First-principles data

We ran DD-r2SCAN on a vacancy of Ga next to interstitial F in wurtzite GaN (P63mc) (net spin 2 μB at charge 0 and 1 μB at charge -1) (remark: the same atoms are lower as another defect; the spin is unsure; such values missed their lab check) and found that its ΔE_rel at q = 0, initial geometry q = -1 is 0.60 eV, its S (q = 0, from the q = -1 geometry) is 15, its effective vibrational energy ħΩ of the charge 0 state along the 0/-1 configuration coordinate is 33 meV, its ΔE_rel at q = -1, initial geometry q = 0 is 0.66 eV, its S (q = -1, from the q = 0 geometry) is 16 and its effective vibrational energy ħΩ of the charge -1 state along the 0/-1 configuration coordinate is 35 meV.
When interstitial W in monoclinic hafnia (spin magnetic moments of 0 and 1 μB in charge states +6 and +5, respectively) is calculated with HISS (remark: an unsure charge correction; such values missed their lab check), the ΔE_rel at q = +6, initial geometry q = +5 is 1.00 eV, the S (q = +6, from the q = +5 geometry) is 25, the effective vibrational energy ħΩ of the charge +6 state along the +6/+5 configuration coordinate is 34 meV, the ΔE_rel at q = +5, initial geometry q = +6 is 1.05 eV, the S (q = +5, from the q = +6 geometry) is 25 and the effective vibrational energy ħΩ of the charge +5 state along the +6/+5 configuration coordinate is 35 meV.
We ran DFT-r2SCAN on interstitial O in C-type yttria (spin magnetic moments of 1 and 0 μB in charge states +1 and 0, respectively) (remark: from an extrapolated curve; such values missed their lab check) and found that its ΔE_rel at q = +1, initial geometry q = 0 is 0.85 eV and its S (q = +1, from the q = 0 geometry) is 33.
We ran DFT-HSE06 on an In substitutional paired with interstitial Fe in Si (silicon) (spin magnetic moments of 4 and 3 μB in charge states +1 and 0, respectively) (remark: such values missed their lab check) and found that its ΔE_rel at q = +1, initial geometry q = 0 is 0.08 eV, its S (q = +1, from the q = 0 geometry) is 3.7, its effective vibrational energy ħΩ of the charge +1 state along the +1/0 configuration coordinate is 21 meV, its ΔE_rel at q = 0, initial geometry q = +1 is 0.08 eV, its S (q = 0, from the q = +1 geometry) is 3.6 and its effective vibrational energy ħΩ of the charge 0 state along the +1/0 configuration coordinate is 21 meV.
We ran DFT-r2SCAN on a B dopant on a Si site paired with a Mg dopant on a Si site in 4H-silicon carbide (Si_k–Si_k site pair, M(q = +1) = 2 μ_B, M(q = 0) = 3 μ_B) (remark: the spin is unsure; a lower electronic state was found; one charge would lose its carrier to a band; from an extrapolated curve; such values missed their lab check) and found that its ΔE_rel at q = +1, initial geometry q = 0 is 0.28 eV and its S (q = +1, from the q = 0 geometry) is 5.8.
We ran HISS on a C dopant on an Al site in AlN (aluminum nitride) (spin magnetic moments of 1 and 0 μB in charge states +2 and +1, respectively) (remark: such values missed their lab check) and found that its ΔE_rel at q = +1, initial geometry q = +2 is 1.42 eV.
When a Mg substitutional in cubic diamond (carbon) (spin magnetic moments of 1 and 0 μB in charge states -1 and -2, respectively) is calculated with HISS (remark: such values missed their lab check), the ΔE_rel at q = -1, initial geometry q = -2 is 0.18 eV, the S (q = -1, from the q = -2 geometry) is 1.8, the effective vibrational energy ħΩ of the charge -1 state along the -1/-2 configuration coordinate is 97 meV, the ΔE_rel at q = -2, initial geometry q = -1 is 0.19 eV, the S (q = -2, from the q = -1 geometry) is 1.8 and the effective vibrational energy ħΩ of the charge -2 state along the -1/-2 configuration coordinate is 103 meV.
When a B dopant on a Si site paired with a vacant Si site in zinc-blende SiGe (atomically ordered alloy, net magnetization 0 μB/cell (q = +1), 1 μB/cell (q = 0)) is calculated with HISS (remark: the same atoms are lower as another defect; such values missed their lab check), the ΔE_rel at q = +1, initial geometry q = 0 is 0.16 eV, the S (q = +1, from the q = 0 geometry) is 15, the effective vibrational energy ħΩ of the charge +1 state along the +1/0 configuration coordinate is 10 meV, the ΔE_rel at q = 0, initial geometry q = +1 is 0.08 eV, the S (q = 0, from the q = +1 geometry) is 8.9 and the effective vibrational energy ħΩ of the charge 0 state along the +1/0 configuration coordinate is 9 meV.
We ran HISS on a Sn dopant on a Ga site paired with a vacant In site in InGaZnO4 (IGZO) (#10) (ordered cation arrangement, at the In site with 6 O nearest neighbours, mean distance 2.19 Å, net magnetization 1 μB in charge state -1 and 0 μB in charge state -2) (remark: the same atoms are lower as another defect; such values missed their lab check) and found that its ΔE_rel at q = -1, initial geometry q = -2 is 1.27 eV, its S (q = -1, from the q = -2 geometry) is 39, its effective vibrational energy ħΩ of the charge -1 state along the -1/-2 configuration coordinate is 28 meV, its ΔE_rel at q = -2, initial geometry q = -1 is 1.37 eV, its S (q = -2, from the q = -1 geometry) is 37 and its effective vibrational energy ħΩ of the charge -2 state along the -1/-2 configuration coordinate is 33 meV.
When a vanadium dopant on a Zn site in sphalerite (zinc sulphide) (spin magnetic moments of 2 and 3 μB in charge states +1 and 0, respectively) is calculated with DFT-HSE06 (remark: such values missed their lab check), the ΔE_rel at q = +1, initial geometry q = 0 is 0.49 eV, the S (q = +1, from the q = 0 geometry) is 19, the effective vibrational energy ħΩ of the charge +1 state along the +1/0 configuration coordinate is 24 meV, the ΔE_rel at q = 0, initial geometry q = +1 is 0.48 eV, the S (q = 0, from the q = +1 geometry) is 19 and the effective vibrational energy ħΩ of the charge 0 state along the +1/0 configuration coordinate is 24 meV.
When a Mg dopant on a Si site paired with a vacant O site in alpha-quartz silicon dioxide (net magnetization 1 μB (q = -1), 0 μB (q = -2), metastable geometry for q = -2) is calculated with HISS (remark: such values missed their lab check), the ΔE_rel at q = -1, initial geometry q = -2 is 1.78 eV, the S (q = -1, from the q = -2 geometry) is 46, the effective vibrational energy ħΩ of the charge -1 state along the -1/-2 configuration coordinate is 33 meV, the ΔE_rel at q = -2, initial geometry q = -1 is 2.00 eV, the S (q = -2, from the q = -1 geometry) is 40 and the effective vibrational energy ħΩ of the charge -2 state along the -1/-2 configuration coordinate is 44 meV.
We ran DFT-HSE06 on Ga on In's site next to a vacancy of In in bixbyite In2O3 (Ia-3) (on the In site with 6 O neighbours at a mean 2.19 Å and the In site with 6 O neighbours at a mean 2.19 Å, net spin 0 μB at charge -1 and 1 μB at charge -2, in a metastable form at charge -1) (remark: a lower electronic state was found; one charge is never the lowest (negative U); such values missed their lab check) and found that its ΔE_rel at q = -1, initial geometry q = -2 is 2.66 eV.
We ran DFT-r2SCAN on interstitial O paired with interstitial O in beta-silicon nitride (spin magnetic moments of 1 and 0 μB in charge states -1 and -2, respectively) (remark: from an extrapolated curve; such values missed their lab check) and found that its ΔE_rel at q = -1, initial geometry q = -2 is 1.44 eV and its S (q = -1, from the q = -2 geometry) is 35.
When Sr on Hf's site in HfZrO4 (Pc) (net spin 1 μB at charge +1 and 0 μB at charge 0) is calculated with DFT-HSE06 (remark: the same atoms are lower as another defect; from an extrapolated curve; such values missed their lab check), the ΔE_rel at q = +1, initial geometry q = 0 is 1.16 eV and the S (q = +1, from the q = 0 geometry) is 30.
We ran HISS on a Mn dopant on a Ti site in tetragonal STO (spin magnetic moments of 4 and 5 μB in charge states -1 and -2, respectively) (remark: depends on the cell's size; may include a distortion of the host itself; such values missed their lab check) and found that its ΔE_rel at q = -1, initial geometry q = -2 is 1.46 eV, its S (q = -1, from the q = -2 geometry) is 40, its effective vibrational energy ħΩ of the charge -1 state along the -1/-2 configuration coordinate is 31 meV, its ΔE_rel at q = -2, initial geometry q = -1 is 1.52 eV, its S (q = -2, from the q = -1 geometry) is 42 and its effective vibrational energy ħΩ of the charge -2 state along the -1/-2 configuration coordinate is 31 meV.
We ran DD-r2SCAN on Sb on Hf's site in HfSiO4 (I41/amd) (net spin 1 μB at charge 0 and 0 μB at charge -1) (remark: one charge is never the lowest (negative U); such values missed their lab check) and found that its ΔE_rel at q = 0, initial geometry q = -1 is 1.21 eV, its S (q = 0, from the q = -1 geometry) is 21, its effective vibrational energy ħΩ of the charge 0 state along the 0/-1 configuration coordinate is 50 meV, its ΔE_rel at q = -1, initial geometry q = 0 is 1.32 eV, its S (q = -1, from the q = 0 geometry) is 24 and its effective vibrational energy ħΩ of the charge -1 state along the 0/-1 configuration coordinate is 49 meV.